BaF4Mn (space group Cmc21, no. 36) / r2SCAN+U / calculated band gap: 4.18 eV
B5Nb3Zr (space group Cmcm, no. 63) / DFT (PBE) / formation energy: -0.86 eV/atom
B3LiN6Sr4 (space group Im-3m, no. 229) / HSE06 hybrid DFT / calculated least direct gap: 4.16 eV
O12Sc6U (space group R-3, no. 148) / r2SCAN meta-GGA / density: 5.14 g/cm³ / energy above competing phases: 6 meV/atom / cohesive energy: 7.09 eV/atom